[hybrid DFT (HSE06)] AlTa2C (11-20) surface (space group R3m), film thickness 9.2 Å (remark: doubtful: it includes the strain energy of another functional's geometry): surface energy = 3.04 J/m^2
[DFT (PBEsol)] MoCo2 (space group Cmcm), (001) surface, 6.1 Å film: surface energy = 3.00 J/m^2
[PET-MAD-S 1.6 (machine-learned potential)] Sn2Se3 (0001) surface (space group R-3c), film thickness 9.7 Å: surface energy = 0.10 J/m^2
[DFT (r2SCAN)] Al3ZnSc3Ge2 (10-10) surface (space group P-62m), film thickness 17.6 Å: surface energy = 1.22 J/m^2
[SCAN+rVV10] SnMgSr (100) surface (space group Pnma), film thickness 4.0 Å (remark: doubtful: it includes the strain energy of another functional's geometry): surface energy = 0.91 J/m^2
[hybrid DFT (HSE06)] PdY2Ge2 (100) surface (space group P4/mbm), film thickness 13.5 Å (remark: doubtful: it includes the strain energy of another functional's geometry): surface energy = 1.27 J/m^2
[DFT (r2SCAN)] NbTi2C2N (100) surface (space group I4mm), film thickness 9.2 Å: surface energy = 3.28 J/m^2
[DFT (PBEsol)] Co7Ir (11-20) surface (space group R-3m), film thickness 6.3 Å: surface energy = 2.77 J/m^2
[hybrid DFT (HSE06)] BeCN2 (110) surface (space group I-42d), film thickness 8.1 Å: surface energy = 0.23 J/m^2
[DFT (r2SCAN)] NiCo2Rh (100) surface (space group I4/mmm), film thickness 5.4 Å: surface energy = 2.34 J/m^2
[r2SCAN+rVV10+SOC] Pt4Rh (10-11) surface (space group R-3m), film thickness 7.1 Å (remark: doubtful: it includes the strain energy of another functional's geometry): surface energy = 2.48 J/m^2
[DFT (PBEsol)] In4PtMg (100) surface (space group I4/mcm), film thickness 6.9 Å: surface energy = 0.72 J/m^2
[PET-OMat-S (machine-learned potential)] GaEu (001) surface (space group C2/m), film thickness 10.5 Å: surface energy = 0.51 J/m^2
[DFT (r2SCAN)] Zr2TaGe2 (space group P4/mbm), (100) surface, 10.4 Å film: surface energy = 2.46 J/m^2
[DFT (LDA)] B2 TlLa (110) surface, film thickness 5.5 Å (remark: doubtful: it includes the strain energy of another functional's geometry): surface energy = 0.89 J/m^2
[DFT (r2SCAN)] ordered InSe0.5S0.5 (110) surface (space group Pmn2_1), film thickness 7.6 Å: surface energy = 0.40 J/m^2
[DFT (r2SCAN)] Sc2Ni2Si (space group C2/c), (010) surface, 10.0 Å film: surface energy = 1.78 J/m^2
[r2SCAN+SOC] TiSe2 (001) surface (space group Fd-3m), film thickness 7.5 Å (remark: doubtful: it includes the strain energy of another functional's geometry): surface energy = 0.40 J/m^2
[hybrid DFT (HSE06)] C40 TiSi2 (space group P6222), (0001) surface, 6.5 Å film (remark: doubtful: it includes the strain energy of another functional's geometry): surface energy = 2.11 J/m^2
[DFT (r2SCAN)] CoIr2 (100) surface (space group C2/m), film thickness 4.7 Å: surface energy = 2.98 J/m^2
[hybrid DFT (HSE06)] Cu4Pd (010) surface (space group C2/m), film thickness 7.3 Å (remark: doubtful: it includes the strain energy of another functional's geometry): surface energy = 1.38 J/m^2
[DFT (r2SCAN)] SnCu2Sc2 (100) surface (space group P4/mbm), film thickness 10.6 Å: surface energy = 1.52 J/m^2
[HSEsol] Sc6CN2 (100) surface (space group C2/m), film thickness 13.7 Å (remark: doubtful: it includes the strain energy of another functional's geometry): surface energy = 1.36 J/m^2
[DFT (PBEsol)] MoCoNi2Si5 (space group Imm2), (010) surface, 7.6 Å film: surface energy = 1.78 J/m^2
[SCAN+rVV10] YSc4Hf (space group Amm2), (110) surface, 8.3 Å film (remark: doubtful: it includes the strain energy of another functional's geometry): surface energy = 1.55 J/m^2
[DFT (r2SCAN)] In7Pd2Sc (100) surface (space group I4/mmm), film thickness 9.0 Å: surface energy = 0.87 J/m^2
[hybrid DFT (HSE06)] Y2Ni2Ga (space group Immm), (100) surface, 4.1 Å film (remark: doubtful: it includes the strain energy of another functional's geometry): surface energy = 1.35 J/m^2
[DFT (r2SCAN)] AgZrHf (110) surface (space group P4/mmm), film thickness 4.5 Å: surface energy = 1.81 J/m^2
[MS-PBEl] Mg2CaAsSb (11-20) surface (space group P3m1), film thickness 11.2 Å (remark: doubtful: it includes the strain energy of another functional's geometry): surface energy = 0.68 J/m^2
[DFT (r2SCAN)] wurtzite-derived CdGeN2 (010) surface, film thickness 13.7 Å: surface energy = 1.62 J/m^2
[MACE-MPA-0 (machine-learned potential)] Co6Ta2B (111) surface (space group Fm-3m), film thickness 16.9 Å: surface energy = 2.45 J/m^2
[DFT (PBEsol)] BiSnCuTe3 (010) surface (space group P2_1/m), film thickness 8.5 Å: surface energy = 0.29 J/m^2